First-principles data

Task: estimate the unimolecular rate theory on ωB97M(2)//PBE0-D3(BJ) result for gaseous RuO3 (10 Pa in 100 Pa of N2) (remark: the same calculation in ωB97M-V missed its lab check on main-group rates; the fastest channel needs a change of spin, so may be far slower).
Answer: log10 of an upper bound on the total one-step unimolecular decomposition rate in s⁻¹ (100 °C) -48.6, log10 of an upper bound on the total one-step unimolecular decomposition rate in s⁻¹ (200 °C) -35.7, log10 of an upper bound on the total one-step unimolecular decomposition rate in s⁻¹ (300 °C) -27.3 and log10 of an upper bound on the total one-step unimolecular decomposition rate in s⁻¹ (400 °C) -21.5